FePt3 (I4/mmm), (100) surface, 5.8 Å film by r2SCAN => work function φ 5.14 eV